Calculations on the reaction O-AlEt2* + OH → O-AlEt(OH)* + Et (ligand's substitution by a radical; following O-H* + AlEt3 → O-AlEt2* + C2H6; the grafted Al is bonded to one O and one OH of the surface) on hydroxylated (101) surface of α-cristobalite SiO2, 4.9 OH nm⁻², all single silanols (A = 1.63 nm² per surface cell) with HSE06-D3(BJ)//r²SCAN+rVV10 (remark: not checked against measurements; the surface has already gained unpaired spins) yield an adsorption energy of the reactant before it reacts (negative values mean binding) of -2.61 eV.